Calculated properties

the protolytic elimination of HI from TaH$_2$I$_3$ + H$_2$ to form TaH$_3$I$_2$ in the gas phase was studied in PW6B95-D3(BJ)//ωB97X-D3(BJ) (remark: the same calculation in ωB97M-V missed its lab check on transition metals' reaction enthalpies), where its reaction enthalpy at 298 K equals 151.4 kJ/mol.
Within PBE0-D3(BJ)//ωB97X-D3(BJ), the bimolecular gas-phase abstraction step Cl + Si(OCH$_3$)$_4$ → Si(OCH$_2$)(OCH$_3$)$_3$ + HCl is found to have a reaction enthalpy at 298 K of -32.5 kJ/mol.
Within ωB97M-V//ωB97X-D3(BJ), the gas-phase ligand-exchange reaction SiH$_2$ClCH$_3$ + Al(CH$_3$)$_3$ → SiH$_2$(CH$_3$)$_2$ + Al(CH$_3$)$_2$Cl (remark: not checked against measurements) is found to have a reaction enthalpy at 298 K of -73.4 kJ/mol, a Gibbs energy of reaction at 100 °C and 1 bar of -71.8 kJ/mol, a Gibbs energy of reaction at 200 °C and 1 bar of -71.7 kJ/mol, a Gibbs energy of reaction at 300 °C and 1 bar of -71.6 kJ/mol and a Gibbs energy of reaction at 400 °C and 1 bar of -71.5 kJ/mol.
Within PBE0-D3(BJ)//ωB97X-D3(BJ), the protolytic elimination of HF from RhF$_6$ + HCOOH to form Rh(HCOO)F$_5$ in the gas phase (remark: the same calculation in ωB97M-V missed its lab check on transition metals' reaction enthalpies; a species has a lower, rearranged form) is found to have a reaction enthalpy at 298 K of -62.5 kJ/mol.
the protolytic elimination of CH$_4$ from Ti(CH$_3$)Cl$_3$ + HCOOH to form Ti(HCOO)Cl$_3$ in the gas phase was studied in PW6B95-D3(BJ)//ωB97X-D3(BJ) (remark: the same calculation in ωB97M-V missed its lab check on transition metals' reaction enthalpies), where its reaction enthalpy at 298 K equals -138.1 kJ/mol.
the gas-phase ligand-exchange reaction Ti(CH$_3$)Br$_3$ + Al(CH$_3$)$_3$ → Ti(CH$_3$)$_2$Br$_2$ + Al(CH$_3$)$_2$Br was studied in CCSD(T)//ωB97X-D3(BJ) (remark: not checked against measurements), where its reaction enthalpy at 298 K equals 8.5 kJ/mol.
the abstraction reaction Si(CH$_3$)$_4$ + CH$_3$ → Si(CH$_2$)(CH$_3$)$_3$ + CH$_4$ in the gas phase was studied in ωB97M-V//ωB97X-D3(BJ), where its reaction enthalpy at 298 K equals -13.9 kJ/mol, its Gibbs energy of reaction at 100 °C and 1 bar equals -22.4 kJ/mol, its Gibbs energy of reaction at 200 °C and 1 bar equals -24.2 kJ/mol, its Gibbs energy of reaction at 300 °C and 1 bar equals -25.8 kJ/mol and its Gibbs energy of reaction at 400 °C and 1 bar equals -27.2 kJ/mol.
Within PBE0-D3(BJ)//ωB97X-D3(BJ), the gas-phase ligand transfer SiH$_2$I$_2$ + Si(CH$_3$)$_3$N(CH$_3$)$_2$ → SiH$_2$IN(CH$_3$)$_2$ + SiI(CH$_3$)$_3$ (remark: not checked against measurements) is found to have a reaction enthalpy at 298 K of -36.3 kJ/mol.
the gas-phase ligand substitution of Pt(CH$_3$)$_2$(CO)$_2$ with SiH$_3$N(CH$_3$)$_2$, giving Pt(N(CH$_3$)$_2$)(CH$_3$)(CO)$_2$ and releasing SiH$_3$CH$_3$ was studied in CCSD(T)//ωB97X-D3(BJ) (remark: not checked against measurements), where its reaction enthalpy at 298 K equals 51.2 kJ/mol.
Within PBE0-D3(BJ)//ωB97X-D3(BJ), the vapor-phase oxidative addition (OA) step RhH(CO)$_3$ + PH$_3$ → RhH$_2$(PH$_2$)(CO)$_3$ (remark: the same calculation in ωB97M-V missed its lab check on transition metals' reaction enthalpies) is found to have a reaction enthalpy at 298 K of -19.6 kJ/mol.
the gas-phase ligand-exchange reaction Ti(CH$_3$)$_3$I + Al(CH$_3$)$_3$ → Ti(CH$_3$)$_4$ + Al(CH$_3$)$_2$I was studied in PBE0-D3(BJ)//ωB97X-D3(BJ) (remark: not checked against measurements), where its reaction enthalpy at 298 K equals 28.2 kJ/mol.
the gas-phase ligand exchange AlH(CH3CH(CH3)O)(CH3) + BH3 → AlH2(CH3CH(CH3)O) + BH2CH3 was studied in r2SCAN-D4//ωB97X-D3(BJ) (remark: not checked against measurements), where its reaction enthalpy at 298 K equals -10.0 kJ/mol.
Within PW6B95-D3(BJ)//ωB97X-D3(BJ), the gas-phase ligand-exchange reaction Nb(CH$_3$)$_3$Cl$_2$ + BH$_3$ → NbH(CH$_3$)$_2$Cl$_2$ + BH$_2$CH$_3$ (remark: not checked against measurements) is found to have a reaction enthalpy at 298 K of -25.0 kJ/mol.
Within PW6B95-D3(BJ)//ωB97X-D3(BJ), the gas-phase protolysis TaBr5 + CH3CH2OH → Ta(CH3CH2O)Br4 + HBr (remark: the same calculation in ωB97M-V missed its lab check on transition metals' reaction enthalpies) is found to have a reaction enthalpy at 298 K of -39.0 kJ/mol.
Within PW6B95-D3(BJ)//ωB97X-D3(BJ), the bimolecular gas-phase abstraction step Cl + RuH$_2$(PF$_3$)$_4$ → RuH(PF$_3$)$_4$ + HCl (remark: the same calculation in ωB97M-V missed its lab check on transition metals' reaction enthalpies) is found to have a reaction enthalpy at 298 K of -117.6 kJ/mol.
Within r2SCAN-D4//ωB97X-D3(BJ), the gas-phase ligand exchange Co(tmeda)Cl2 + Zn(C2H5)2 → Co(tmeda)(C2H5)Cl + Zn(C2H5)Cl (tmeda: tetramethylethylenediamine) (remark: not checked against measurements) is found to have a reaction enthalpy at 298 K of 31.6 kJ/mol.
the gas-phase protolysis RuCp2 + PH3 → Ru(PH2)Cp + CpH was studied in ωB97M-V//ωB97X-D3(BJ) (remark: this method missed its lab check on transition metals' reaction enthalpies), where its reaction enthalpy at 298 K equals 254.1 kJ/mol, its Gibbs energy of reaction at 100 °C and 1 bar equals 232.0 kJ/mol, its Gibbs energy of reaction at 200 °C and 1 bar equals 226.2 kJ/mol, its Gibbs energy of reaction at 300 °C and 1 bar equals 220.3 kJ/mol and its Gibbs energy of reaction at 400 °C and 1 bar equals 214.4 kJ/mol.
Within PW6B95-D3(BJ)//ωB97X-D3(BJ), the gas-phase silylation MoO2(acac)2 + SiH2Cl2 → MoO2(SiHCl2)(acac) + Hacac (Hacac: acetylacetone (enol), acac: acetylacetonate) (remark: not checked against measurements; a species has a lower, rearranged form) is found to have a reaction enthalpy at 298 K of 79.8 kJ/mol.
Within PBE0-D3(BJ)//ωB97X-D3(BJ), the protolytic elimination of CH$_4$ from In(CH$_3$)$_3$ + HBr to form In(CH$_3$)$_2$Br in the gas phase is found to have a reaction enthalpy at 298 K of -181.9 kJ/mol.
the gas-phase ligand exchange MoH2(EtCp)2 + SiH2Cl2 → MoH(EtCp)2Cl + SiH3Cl was studied in ωB97M-V//ωB97X-D3(BJ) (remark: not checked against measurements), where its reaction enthalpy at 298 K equals 28.5 kJ/mol, its Gibbs energy of reaction at 100 °C and 1 bar equals 32.1 kJ/mol, its Gibbs energy of reaction at 200 °C and 1 bar equals 33.2 kJ/mol, its Gibbs energy of reaction at 300 °C and 1 bar equals 34.4 kJ/mol and its Gibbs energy of reaction at 400 °C and 1 bar equals 35.6 kJ/mol.
Within r2SCAN-D4//ωB97X-D3(BJ), the reaction of Ti(CH$_3$CH(CH$_3$)O)4 with BH$_3$ in the gas phase to give TiH(CH$_3$CH(CH$_3$)O)3 and BH$_2$OCH(CH$_3$)$_2$ (remark: not checked against measurements) is found to have a reaction enthalpy at 298 K of -1.0 kJ/mol.
the gas-phase protolysis Al(CH3O)F2 + CH3OH → Al(CH3O)2F + HF was studied in CCSD(T)//ωB97X-D3(BJ), where its reaction enthalpy at 298 K equals 45.4 kJ/mol.
the gas-phase reaction of Rh(hfac)(CO)$_2$ with SiH$_2$Cl$_2$ to give RhH(SiHCl$_2$)(hfac)(CO)$_2$ (hfac: hexafluoroacetylacetonate) was studied in ωB97M-V//ωB97X-D3(BJ) (remark: this method missed its lab check on transition metals' reaction enthalpies), where its reaction enthalpy at 298 K equals -16.1 kJ/mol, its Gibbs energy of reaction at 100 °C and 1 bar equals 47.9 kJ/mol, its Gibbs energy of reaction at 200 °C and 1 bar equals 66.0 kJ/mol, its Gibbs energy of reaction at 300 °C and 1 bar equals 83.9 kJ/mol and its Gibbs energy of reaction at 400 °C and 1 bar equals 101.8 kJ/mol.
Within CCSD(T)//ωB97X-D3(BJ), the protolytic elimination of HCl from Ta(CH$_3$)$_3$Cl$_2$ + CH$_3$CH$_2$OH to form Ta(CH$_3$CH$_2$O)(CH$_3$)$_3$Cl in the gas phase (remark: the same calculation in ωB97M-V missed its lab check on transition metals' reaction enthalpies) is found to have a reaction enthalpy at 298 K of -24.3 kJ/mol.